DFT results

orthorhombic TiNiP (Pnma, No. 62), Co substitutional on Ni, 1 in 8 / PBEsol / DOS within ~0.4 eV of EF 0.659 states/eV per atom
Ru2Co3Ni5 (P3m1), Pt substituting for Ni (site 4 of 5), 20% Pt / r²SCAN / DOS within ~0.4 eV of EF 1.106 states/eV per atom / near-EF spin polarization -37.38 % / maximum site-projected spin moment 2.078 μB
monoclinic Hf4Nb2C3N3 (P2/m, No. 10), neutral interstitial C, 24-atom cell / r²SCAN / DOS within ~0.4 eV of EF 0.267 states/eV per atom
orthorhombic Pd8GaGe2 (Immm, No. 71) / TM / DOS within ~0.4 eV of EF 0.368 states/eV per atom
CaMg6Y (P-6m2) / HSE06 / DOS within ~0.4 eV of EF 0.567 states/eV per atom
monoclinic Co2Pt3Ni4 (C2/m, No. 12), neutral Co-on-Pt antisite (next to 4 Co, 6 Ni and 2 Pt), 36-atom cell / PBEsol / DOS within ~0.4 eV of EF 1.200 states/eV per atom / near-EF spin polarization -54.85 % / net spin magnetisation per cell 31.41 μB / maximum site-projected spin moment 1.874 μB
cubic V6IrGa (Pm-3, No. 200), Ge substitutional on Ga, 1 in 4 / HISS / DOS within ~0.4 eV of EF 0.589 states/eV per atom
tetragonal TiRu3Al2 (P4/mmm, No. 123) / optB86b-vdW / DOS within ~0.4 eV of EF 0.633 states/eV per atom